crystal	symmetry	case	method	remark	result
InGaAl3N5	Cm	C substituting for N (next to 2 Al, 1 Ga and 1 In), 1 in 15	DFT (PBEsol)	-	substitution energy E_sub 4.15 eV
monoclinic intermetallic La3Au2Cu4	C2/m, monoclinic	neutral antisite lanthanum on the gold sublattice, supercell size: 27 atoms	r2SCAN+SOC	-	electronic DOS in a window of about ±0.4 eV centered on the Fermi energy 0.713 states/eV per atom
rhombohedral intermetallic LaNiCuGa	R3m, rhombohedral	(11-20) facet, 4.2 Å slab	HSE12s	-	electronic DOS in a window of about ±0.2 eV centered on the Fermi energy 0.818 states/eV per atom
monoclinic intermetallic La2ZnGa2	C2/m, monoclinic	-	SevenNet-0 (machine-learned potential)	-	atomic volume 25.5 Å^3/atom
tetragonal MgHg4S4Te	I-4m2, tetragonal	-	DFT (r2SCAN)	-	atomic volume 27.1 Å^3/atom
tetragonal intermetallic Pt4Cu3	I4/mmm, tetragonal	(100) facet, 4.1 Å slab	DFT (r2SCAN)	-	surface energy 2.05 J m-2
trigonal intermetallic WMoCu2Al8	P312, trigonal	neutral copper vacancy (next to 9 Al and 3 Mo), 36-atom supercell, elemental reference states	DFT-LDA	doubtful: it includes the strain energy of another functional's geometry	formation energy E_f 1.28 eV
tetragonal chromium boride Cr3B2	P4/mbm, tetragonal	(101) facet, 7.6 Å slab	DFT (PBEsol)	-	average nearest-neighbor distance 1.985 Å; slab thickness between the outermost nuclei 6.811 Å; closest atom–atom distance 1.741 Å
trigonal intermetallic Sr2PtIn6	P-3m1, trigonal	(10-10) facet, 11.2 Å slab	HISS+SOC	-	calculated electronic band gap 0.00 eV
trigonal zirconium rhodium antimonide Zr6RhSb2	P31m, trigonal	neutral antimony vacancy, 27-atom supercell, elemental reference states	DFT (r2SCAN)	-	formation energy E_f 4.56 eV
monoclinic copper niobium selenide CuNb2Se6	C2/m, monoclinic	-	rVV10	-	bulk modulus B_0 40 GPa
orthorhombic Ba5As2P	Ama2, orthorhombic	-	PET-MAD-S 1.6 (machine-learned potential)	-	ΔE_f -1.23 eV per atom
hexagonal lanthanum gold gallium germanide La3AuGa3Ge2	P-62m, hexagonal	-	DFT (PBEsol)	-	minimum optical phonon frequency ω_min at the Γ point (imaginary modes negative) 40.85 cm-1
monoclinic titanium chromium carbide Ti2Cr2C3	C2/m, monoclinic	-	DFT (PBEsol)	-	cell length a 10.05 Å; cell length b 2.944 Å; c 5.055 Å; mass per unit volume 5.497 g/cc; average nearest-neighbor distance 1.977 Å; lattice parameter β (conventional cell) 107.7 degrees
orthorhombic scandium manganese aluminum sulfide ScMnAlS4	Imma, orthorhombic	neutral scandium vacancy, supercell size: 28 atoms	DFT (r2SCAN)	-	avg. 1NN radial relaxation around the defect (+ outward, − inward) -0.020 Å; maximum atomic displacement in the host lattice 0.245 Å
tetragonal Ba2YO3F	P4/nmm, tetragonal	(100) facet, 10.8 Å slab	r2SCAN+D3(BJ)	-	IP 3.67 eV